Calculated properties

| Formula | Space group | Functional | Result |
|---|---|---|---|
| Hf3ZrPt4Al2Bi2 | No. 5 | PET-MAD-S 1.6 (machine-learned potential) | Hill shear modulus 47.98 GPa; VRH-averaged elastic modulus E 128.1 GPa; highest zone-center phonon frequency of the computed cell 311.7 cm-1; formation energy referenced to the I-42d phases of Zr2Pt2AlBi and Hf2Pt2AlBi 1.590 meV atom⁻¹; ν_VRH 0.335; longitudinal wave speed c_L in a polycrystal 3.971 km/s |
| ordered Sc2Te2.25Se0.75 | No. 6 | PET-MAD-S 1.6 (machine-learned potential) | Hill shear modulus 22.48 GPa; VRH-averaged elastic modulus E 57.01 GPa; highest zone-center phonon frequency of the computed cell 245.0 cm-1; ν_VRH 0.268; longitudinal wave speed c_L in a polycrystal 3.566 km/s; aggregate shear-wave velocity V_S 2.007 km/s |
| SrMgP2O7 | C2 | SevenNet-0+D3(BJ) (machine-learned potential) | Hill shear modulus 45.13 GPa; VRH-averaged elastic modulus E 116.7 GPa; highest zone-center phonon frequency of the computed cell 1108 cm-1; formation energy referenced to the C2/m phases of Sr2P2O7 and Mg2P2O7 8.383 meV atom⁻¹; ν_VRH 0.293; longitudinal wave speed c_L in a polycrystal 6.619 km/s |
| MnAgIn2Se2S2 | No. 42 | MACE-MPA-0 (machine-learned potential) | Hill shear modulus 8.52 GPa; VRH-averaged elastic modulus E 23.88 GPa; highest zone-center phonon frequency of the computed cell 283.9 cm-1; formation energy referenced to the I-42m phases of MnAgIn2Se4 and MnAgIn2S4 6.862 meV atom⁻¹; ν_VRH 0.402; longitudinal wave speed c_L in a polycrystal 3.305 km/s |
| CdBiO3 | No. 146 | DFT-HSE06 | Hill shear modulus 37.53 GPa; VRH-averaged elastic modulus E 101.5 GPa; C11 206.6 GPa; C12 121.3 GPa; C13 72.11 GPa; C33 132.7 GPa |
| MgHfTiO5 | No. 36 | SevenNet-0 (machine-learned potential) | Hill shear modulus 60.33 GPa; VRH-averaged elastic modulus E 159.3 GPa; highest zone-center phonon frequency of the computed cell 713.0 cm-1; formation energy referenced to the Cmcm phases of MgTi2O5 and MgHf2O5 12.68 meV atom⁻¹; ν_VRH 0.320; longitudinal wave speed c_L in a polycrystal 6.471 km/s |
| In5SbP2S3 | No. 25 | PET-OMat-S (machine-learned potential) | Hill shear modulus 14.79 GPa; VRH-averaged elastic modulus E 38.28 GPa; highest zone-center phonon frequency of the computed cell 344.4 cm-1; formation energy referenced to the Pmm2 phases of In5Sb3S3 and In5P3S3 14.71 meV atom⁻¹; ν_VRH 0.294; longitudinal wave speed c_L in a polycrystal 3.407 km/s |
| Mg11YCu | C2/m | SevenNet-0 (machine-learned potential) | Hill shear modulus 13.73 GPa; VRH-averaged elastic modulus E 36.97 GPa; ν_VRH 0.346 |
| Sc2Pt2Ga | No. 71 | MACE-MPA-0 (machine-learned potential) | Hill shear modulus 38.40 GPa; VRH-averaged elastic modulus E 104.5 GPa; ν_VRH 0.360; longitudinal wave speed c_L in a polycrystal 4.228 km/s; aggregate shear-wave velocity V_S 1.976 km/s; elastic Debye temperature θ_D 250.2 K |
| InAl5N3As3 | No. 8 | SevenNet-0 (machine-learned potential) | Hill shear modulus 31.32 GPa; VRH-averaged elastic modulus E 83.88 GPa; ν_VRH 0.339; hardness (Vickers, empirical estimate) 4.729 GPa |
| CoNi11Zn4C2 | Fmmm | SevenNet-0 (machine-learned potential) | Hill shear modulus 55.64 GPa; VRH-averaged elastic modulus E 151.8 GPa; highest zone-center phonon frequency of the computed cell 786.7 cm-1; formation energy referenced to the P4/mmm phases of Ni6Zn2C and Co6Zn2C 12.39 meV atom⁻¹; ν_VRH 0.364; longitudinal wave speed c_L in a polycrystal 5.606 km/s |
| Lu5ScIrO12 | No. 1 | MACE-MPA-0+D3(BJ) (machine-learned potential) | Hill shear modulus 67.82 GPa; VRH-averaged elastic modulus E 178.1 GPa; highest zone-center phonon frequency of the computed cell 655.8 cm-1; formation energy referenced to the R-3 phases of Sc6IrO12 and Lu6IrO12 2.865 meV atom⁻¹; ν_VRH 0.313; longitudinal wave speed c_L in a polycrystal 5.213 km/s |
| Cd5ZnS4Te2 | Pmm2 | PET-OMat-S (machine-learned potential) | Hill shear modulus 17.52 GPa; VRH-averaged elastic modulus E 46.82 GPa; highest zone-center phonon frequency of the computed cell 268.5 cm-1; ν_VRH 0.336; longitudinal wave speed c_L in a polycrystal 3.779 km/s; aggregate shear-wave velocity V_S 1.879 km/s |
| ordered Hf0.5Ti0.5Ni | No. 166 | PET-OMat-S (machine-learned potential) | Hill shear modulus 49.64 GPa; VRH-averaged elastic modulus E 132.8 GPa; C11 229.7 GPa; C12 109.0 GPa; C13 104.7 GPa; C33 155.0 GPa |
| K2Rh2Se3S | No. 8 | PET-OMat-S (machine-learned potential) | Hill shear modulus 29.47 GPa; VRH-averaged elastic modulus E 74.68 GPa; highest zone-center phonon frequency of the computed cell 276.8 cm-1; formation energy referenced to the P-3m1 phases of KRhSe2 and KRhS2 7.220 meV atom⁻¹; ν_VRH 0.267; longitudinal wave speed c_L in a polycrystal 4.302 km/s |
| CaY5Se6 | C2/m | PET-OMat-S (machine-learned potential) | Hill shear modulus 25.69 GPa; VRH-averaged elastic modulus E 68.69 GPa; ν_VRH 0.337; longitudinal wave speed c_L in a polycrystal 4.371 km/s; aggregate shear-wave velocity V_S 2.167 km/s; elastic Debye temperature θ_D 250.2 K |
| Cd2Zn5S5Se2 | No. 160 | PET-OMat-S (machine-learned potential) | Hill shear modulus 25.92 GPa; VRH-averaged elastic modulus E 67.85 GPa; C11 98.02 GPa; C12 39.78 GPa; C13 35.79 GPa; C33 113.4 GPa |
| H2HgNBr | No. 51 | HSE06+D3 | Hill shear modulus 9.92 GPa; VRH-averaged elastic modulus E 26.82 GPa; ν_VRH 0.352; longitudinal wave speed c_L in a polycrystal 2.704 km/s; aggregate shear-wave velocity V_S 1.292 km/s; elastic Debye temperature θ_D 169.7 K |
| GaAl5P3Sb3 | Pmm2 | DFT-PBEsol | Hill shear modulus 36.19 GPa; VRH-averaged elastic modulus E 91.82 GPa; ν_VRH 0.269; hardness (Vickers, empirical estimate) 5.465 GPa; longitudinal wave speed c_L in a polycrystal 5.513 km/s; aggregate shear-wave velocity V_S 3.101 km/s |
| WPt5Cu4 | No. 123 | EAM (force field) | Hill shear modulus 52.59 GPa; VRH-averaged elastic modulus E 144.7 GPa; C11 295.9 GPa; C12 119.8 GPa; C13 175.2 GPa; C33 221.0 GPa |
| Ga2Al5P5As2 | Cm | GFN1-xTB (tight binding) | Hill shear modulus 35.68 GPa; VRH-averaged elastic modulus E 90.86 GPa; ν_VRH 0.273; hardness (Vickers, empirical estimate) 5.387 GPa |
| Y2Ge2O7 (yttrium digermanate) | No. 12 | DFT-PBEsol | Hill shear modulus 47.02 GPa; VRH-averaged elastic modulus E 125.8 GPa; ν_VRH 0.337; longitudinal wave speed c_L in a polycrystal 6.386 km/s; aggregate shear-wave velocity V_S 3.165 km/s; elastic Debye temperature θ_D 438.9 K |
| Bi3GaO6 | P21/c | DFT-PBEsol | Hill shear modulus 49.18 GPa; VRH-averaged elastic modulus E 130.8 GPa; ν_VRH 0.330; longitudinal wave speed c_L in a polycrystal 4.508 km/s; aggregate shear-wave velocity V_S 2.271 km/s |
| Ca2ZrSnS6 | P21/c | PET-OMAD-S (machine-learned potential) | Hill shear modulus 30.31 GPa; VRH-averaged elastic modulus E 78.90 GPa; ν_VRH 0.301; longitudinal wave speed c_L in a polycrystal 5.360 km/s; aggregate shear-wave velocity V_S 2.858 km/s; elastic Debye temperature θ_D 341.4 K |
| Co6Fe3Al2In | Immm | MACE-MPA-0 (machine-learned potential) | Hill shear modulus 88.63 GPa; VRH-averaged elastic modulus E 232.0 GPa; formation energy referenced to the Fm-3m phases of Co2FeAl and Co2FeIn 6.663 meV atom⁻¹; ν_VRH 0.309; longitudinal wave speed c_L in a polycrystal 6.404 km/s; aggregate shear-wave velocity V_S 3.368 km/s |
| CdZn2HgS3Se | No. 1 | Stillinger-Weber (force field) | Hill shear modulus 29.58 GPa; VRH-averaged elastic modulus E 77.96 GPa; highest zone-center phonon frequency of the computed cell 433.2 cm-1; formation energy referenced to the Cm phases of CdZn3S3Se and CdHg3S3Se 9.650 meV atom⁻¹; ν_VRH 0.318; longitudinal wave speed c_L in a polycrystal 4.451 km/s |
| Cu3Al2InSe6 | No. 5 | PET-MAD-S 1.6+D3(BJ) (machine-learned potential) | Hill shear modulus 17.10 GPa; VRH-averaged elastic modulus E 43.05 GPa; highest zone-center phonon frequency of the computed cell 381.2 cm-1; formation energy referenced to the P-4m2 phases of CuAlSe2 and CuInSe2 -5.232 meV atom⁻¹; ν_VRH 0.259 |
| CoPd8 | No. 139 | EAM (force field) | Hill shear modulus 55.83 GPa; VRH-averaged elastic modulus E 153.3 GPa; C11 291.2 GPa; C12 132.3 GPa; C13 179.5 GPa; C33 243.9 GPa |
| La6C2BiSb | No. 225 | MACE-MPA-0 (machine-learned potential) | Hill shear modulus 24.02 GPa; VRH-averaged elastic modulus E 62.83 GPa; highest zone-center phonon frequency of the computed cell 278.4 cm-1; formation energy referenced to the Pm-3m phases of La3CSb and La3CBi 1.588 meV atom⁻¹; ν_VRH 0.308; longitudinal wave speed c_L in a polycrystal 3.460 km/s |
| Ni2MnFe | No. 5 | SevenNet-0 (machine-learned potential) | Hill shear modulus 50.03 GPa; VRH-averaged elastic modulus E 128.6 GPa; highest zone-center phonon frequency of the computed cell 275.0 cm-1; ν_VRH 0.285; longitudinal wave speed c_L in a polycrystal 4.427 km/s; aggregate shear-wave velocity V_S 2.426 km/s |
| KInF3 | No. 148 | DFT-r2SCAN | Hill shear modulus 8.32 GPa; VRH-averaged elastic modulus E 23.13 GPa; C11 63.44 GPa; C12 40.90 GPa; C13 22.24 GPa; C33 37.79 GPa |
| ordered Sr0.5Ca0.5S2 | No. 125 | SevenNet-l3i5 (machine-learned potential) | Hill shear modulus 24.45 GPa; VRH-averaged elastic modulus E 62.16 GPa; C11 75.14 GPa; C12 48.83 GPa; C13 19.94 GPa; C33 82.01 GPa |